| Crystal | Space group | Functional | Remark | Result |
|---|---|---|---|---|
| trigonal PtScTe4 | P-3m1, no. 164 | rev-vdW-DF2 | - | E_form -0.70 eV atom⁻¹ |
| orthorhombic Cl2O3TeZn2 | Pccn, no. 56 | r2SCAN+rVV10 | - | static dielectric constant 7.9 |
| orthorhombic LiO6SbW | Pbcn, no. 60 | DFT-HSE06 | - | calculated band gap 3.85 eV |
| Cd2P2Se6 | R-3 | a calculation of effective masses (r2SCAN on HSE06+D3's structure, without spin-orbit coupling) | - | smallest principal effective mass of holes 0.71 m_e; hole effective mass in the heaviest direction 36.53 m_e; splitting between the top two valence bands at the VBM 0.41 eV; minimum energy separation to the next conduction band for states near the CBM 0.80 eV; closest approach in energy of the top valence band to the next lower band around the VBM 0.17 eV; energy separation between the CBM and the opposite-spin conduction band edge 0.00 eV |
| orthorhombic AgK2Se4V | Fddd, no. 70 | r2SCAN+rVV10 | - | E_form -0.99 eV atom⁻¹ |
| monoclinic cobalt phosphosulphide (CoPS) | P2/m, no. 10 | DFT-r2SCAN | - | volume 13.5 Å3/atom |
| monoclinic Bi2O6PdZn | P21/c, no. 14 | DFT-r2SCAN | - | volume 12.5 Å3/atom |
| cubic CrGa4 | Im-3m, no. 229 | DFT-r2SCAN | - | E_form -0.10 eV atom⁻¹ |
| rhombohedral RbSe2Zr | R-3m, no. 166 | r2SCAN+rVV10 | - | magnetization M 0.00 μ_B/atom |
| tetragonal B4BeNi4 | P-4m2, no. 115 | DFT-r2SCAN | - | volumetric mass density 6.60 g/cm^3; cohesive energy per atom 5.44 eV atom⁻¹; total density of states (TDOS) at EF 0.41 per eV per atom |
| ZnAl2 | P-3m1 | DFT-PBEsol | - | ω_log 18.5 meV; defect-free London length λL 21 nm; superconducting coherence length in the clean limit 1295 nm; superconducting gap anisotropy on the Fermi surface 28 %; λ⟨ω²⟩ 283 meV² |
| orthorhombic Fe2N5Tb3 | Immm, no. 71 | DFT-r2SCAN | 4f moments left out | magnetization M 0.00 μ_B/atom |